Within r²SCAN, polar o-Hf0.5Zr0.5O2 co-doped on the cation sublattice with Sc (9.38%) and P (9.38%) (zero pressure, one Hf13Zr13Sc3P3O64 SQS) (remark: not checked against measurements) is found to have a mean optical permittivity of 4.63.